First-principles data

Q: What does r2SCAN ΔSCF on r2SCAN+rVV10 geometries give for a C atom (bonded to 3 H and Si; C-Si 1.87 Å) of intact adsorbed SiMe2(NMe2)2 on pristine AlN(10-10) (coverage 1.08 per nm²) (remark: its lab check passed, but had no case like this; at best metastable, as a reacted form is lower)?
A: The core-level C 1s binding energy (from the vacuum level of the adsorbate-free surface, calibrated to one measured line) is 290.81 eV.

Q: What does PBEsol ΔSCF on r2SCAN+rVV10 geometries give for a C atom (in C5H9O2; bonded to H, O and 2 C) of reacted acetylacetone (enol) (turned into C5H9O2 (with H from the slab, on Si)) on H-terminated Si(110) (one H per top-layer Si atom) (coverage 0.80 per nm²) (remark: other products may be lower)?
A: The core-level C 1s binding energy (from the vacuum level of the adsorbate-free surface, calibrated to one measured line) is 291.10 eV.

Task: estimate the PBEsol ΔSCF on r2SCAN+rVV10 geometries result for a C atom (bonded to H and 2 C, and to Ti of the surface) of intact adsorbed CoCp(CO)2 on bare TiN(100) (coverage 0.86 per nm²) (remark: its lab check passed, but had no case like this; partly dissociated, with a bond stretched by over 18%).
Answer: core-level C 1s binding energy (from the Fermi level, calibrated to one measured line) 283.92 eV

Task: estimate the PBEsol ΔSCF on r2SCAN+rVV10 geometries result for a C atom (in C5H9N2, which has no bond to the surface; bonded to H, C and N; one of 2 alike) of reacted 1,3-dimethylimidazol-2-ylidene (turned into C5H9N2 (with H from the slab, with no bond to the surface)) on 4H-SiC(0001) surface functionalized with one OH at each top-layer Si site (coverage 1.02 per nm²) (remark: an idealized termination; other products may be lower).
Answer: core-level C 1s binding energy (from the vacuum level of the adsorbate-free surface, calibrated to one measured line) 292.43 eV and core-level C 1s binding-energy shift (relative to the substrate's own line) 4.56 eV